{"compound": "amorphous-phase In2O3", "system": "O atom (bonded to 3 In at 2.04 to 2.08 Å), melt-quench model no. 3, without defects", "method": "HSE06 on r2SCAN geometries", "remark": "such values missed their lab check; a learned potential made the glass", "quadrupole coupling C_Q of ¹⁷O [MHz]": 5.93}
{"compound": "amorphous InGaZnO4 of low density (4.75 g/cm³)", "system": "O atom (bonded to 1 In, 1 Ga and 1 Zn; 3.20 Å from the defect) at an O vacancy holding one H (charge +1; as H on metal; the missing O was bonded to 1 Ga and 3 Zn; nearest metals Ga at 1.7 Å, Zn at 2.0 Å, Zn at 2.3 Å, Zn at 2.6 Å and Ga at 3.8 Å)", "method": "r2SCAN", "remark": "such values missed their lab check; a learned potential made the glass", "quadrupole coupling C_Q of ¹⁷O [MHz]": 4.27, "field-gradient asymmetry η": 0.47}
{"compound": "Langmuir–Hinshelwood step cyclo[C(CHCH3)CHCHCHCH](a) + O(a) → cyclo[C(CHCH2)CHCHCHCH](a) + OH(a) over Mo(110)", "method": "rev-vdW-DF2", "remark": "not checked against measurements", "reaction energy (each species adsorbed separately) [eV]": 0.32}
{"compound": "NEt3 adsorbed on β-Si3N4(0001) with 6.0 F and 6.0 NH per nm²", "system": "molecular adsorbate, areal density 0.67 nm⁻²", "method": "RPBE-D3//r2SCAN+rVV10", "remark": "not checked against measurements", "adsorption energy (negative if bound) [eV]": -0.54}
{"compound": "elemental Ir in bulk form", "space_group": "Fm-3m", "system": "etch reaction Ir(s) + Hhfac(g) → Ir(hfac)(g) + 0.5 H2(g)", "method": "rev-vdW-DF2//r2SCAN+rVV10", "remark": "only r2SCAN+rVV10 has a lab check's verdict", "overall reaction energy per atom removed [eV]": 5.37}
{"compound": "Be-doped monoclinic ZrO2 (P21/c) with Be on 6.25% of cation sites and charge-compensating vacancies on 3.12% of O sites", "system": "zero pressure, one Zr30Be2O62 SQS", "method": "r2SCAN+rVV10", "effective coordination number of Be": 3.0, "mean bond length of Be [Å]": 1.559, "effective coordination number of Zr": 6.6, "mean bond length of Zr [Å]": 2.135, "effective coordination number of O": 3.1, "mean bond length of O [Å]": 2.081}
{"compound": "[RuF4(H2O)2]⁻(aq)", "system": "geometry: octahedral, multiplicity: 2", "method": "B3LYP-D4/C-PCM with no outer waters", "bond length from Ru to F [Å]": 1.989, "bond length from Ru to water [Å]": 2.115}
{"compound": "gas-phase dissociative electron attachment e⁻ + HfBr(NMe2) → HfBr + NMe2⁻", "method": "ωB97M-V//ωB97X-D3(BJ)", "remark": "not checked against measurements; the spin-orbit correction may lower a closed shell slightly too much", "thermochemical threshold energy at 0 K [eV]": 3.60}
{"compound": "a-InGaZnO (In:Ga:Zn = 2:1:3)", "system": "Zn atom (neighbours O at 1.87, 1.88 and 1.96 Å; nearest metal Ga at 2.96 Å; 2.08 Å from the defect) at an O vacancy (charge +1; the missing O was bonded to 2 In and 2 Zn; nearest metals In at 1.9 Å, Zn at 2.1 Å, In at 2.4 Å, Zn at 2.5 Å and Zn at 3.5 Å)", "method": "HSE06 on r2SCAN geometries", "remark": "not checked against measurements; a learned potential made the glass; the isotropic part lacks core polarization; this form is never the stable one in HSE06", "isotropic ⁶⁷Zn hyperfine coupling [MHz]": 28.8, "principal ⁶⁷Zn hyperfine value (smallest in size) [MHz]": 21.6, "principal ⁶⁷Zn hyperfine value (middle in size) [MHz]": 26.6, "principal ⁶⁷Zn hyperfine value (largest in size) [MHz]": 38.2}
{"compound": "Rh_2 cluster on Ru(0001) with a 1/4 ML (2×2) O overlayer in hcp hollow sites", "system": "energetically preferred flat adsorption geometry", "method": "r2SCAN+rVV10", "remark": "the slab's magnetism may be an artefact", "shortest Rh-Rh distance within the cluster [Å]": 2.52, "shortest distance to a surface Ru atom [Å]": 2.50, "net Bader charge on the cluster [e]": -0.02, "net Hirshfeld spin moment on the cluster [μB]": 0.4, "adhesion energy against the free cluster frozen in this shape (positive if bound) [eV]": 6.59}
{"compound": "bilayer of α-In2Se3-type Ga2Se3 (fourfold side down) sliding from AbBcA BcCaB to AbBcA CaAbC stacking", "system": "atomic planes listed from the bottom, A/B/C for anions and a/b/c for cations", "method": "rev-vdW-DF2", "remark": "not checked against measurements", "lattice constant (fixed at the lone layer's) [Å]": 3.808}
{"compound": "gas-phase abstraction Ru(PhEt)(chd) + OH → Ru(cyclo[CH2CHCHCHCHCH])(PhEt) + H2O", "system": "PhEt: ethylbenzene, chd: 1,3-cyclohexadiene", "method": "ωB97X-D3(BJ)", "C-H distance (reacting bond in the first reactant) [Å]": 1.11, "C-H Mayer bond order (reacting bond in the first reactant)": 0.94, "Hirshfeld charge on the Ru in the first reactant [e]": 0.32, "Hirshfeld charge on the C at the reaction site in the first reactant [e]": -0.08}